When V2BC (No. 38) is calculated with WC, the density of states within about 0.2 eV of the Fermi level is 0.514 states/eV per atom and the mean Fermi velocity is 3.964 10⁵ m/s.